{"compound": "Al5Cu2Ru3", "space_group": "P4/mmm", "method": "rSCAN", "formation energy per atom [eV atom⁻¹]": -0.56}
{"compound": "Ge4TeSe7", "space_group": "P3m1", "method": "DFT (PBEsol)", "formation energy per atom [eV atom⁻¹]": -0.12}
{"compound": "Al2CaSe3S", "space_group": "Ccc2", "method": "DFT-LDA", "remark": "doubtful: it includes the strain energy of another functional's geometry", "formation energy per atom [eV atom⁻¹]": -1.27}
{"compound": "SnIrZrLi", "space_group": "F-43m", "method": "HSE06 hybrid DFT", "remark": "doubtful: it includes the strain energy of another functional's geometry", "formation energy per atom [eV atom⁻¹]": -0.95}